Computed values

crystal, symmetry, method, shear modulus of elasticity [GPa], Young's modulus E [GPa]
Cu2PdO4, Imma, r2SCAN+U, 50, 136